Computed values

ordered Mg0.4Hg0.2Zn0.4Te (space group R3m) | DFT-PBEsol | hole effective mass mh* harmonically averaged over directions 0.194 mₑ | GH 15.24 GPa | Hill-averaged Young's modulus 40.75 GPa | elastic stiffness coefficient c11 65.40 GPa | elastic stiffness coefficient c12 29.86 GPa
YLiO2 (space group R-3m) | DFT (LDA) | conduction-band effective mass 0.51 mₑ
In2Al4P3As3 (space group P3m1) | PET-OMAD-S (machine-learned potential) | cell volume per atom 23 Å³ per atom
B2 ZrCo (space group Pm-3m) | optB86b-vdW (remark: not the ground state; without LO-TO splitting) | highest Γ-point phonon frequency 181 1/cm
HfSi3C4 (space group P-4m2) | PET-MAD-S 1.6 (machine-learned potential) | formation energy per atom -0.2 eV atom⁻¹
SiC (space group P-6m2), -3% uniaxial strain along [0001] | evGW0@r²SCAN | calculated min. direct gap 2.731 eV; vs experiment: unstrained SiC (3C, F-43m): smallest direct gap 6.0 eV (298 K)
MnGa2 (space group P6/mmm) | WC | electronic DOS in a window of about ±0.4 eV centered on the Fermi energy 0.636 states/eV per atom | maximum local spin moment 3.507 μB
chalcostibite CuSbS2 (space group Pnma), at 4 GPa | BEEF-vdW | calculated electronic band gap 0.9 eV; vs experiment: CuSbS2 (Pnma): optical gap 1.5 eV (surface oxidised to antimony oxide, optical measurements)
BeTe (space group Cmc21) | DFT (r2SCAN) | cell volume per atom 23 Å³ per atom
FeCo2PdN (space group P4/mmm), +2.25% shear strain between [110] and [001] | OFR2 | calculated electronic band gap 0.0 eV
Co4Al3Ge (space group Pmmm) | DFT (LDA) | net magnetic moment μ 0.0 μ_B/atom
CoPt3Al4 (space group R3), at 3 GPa | DFT (LDA) | electronic DOS in a window of about ±0.2 eV centered on the Fermi energy 0.597 states/eV per atom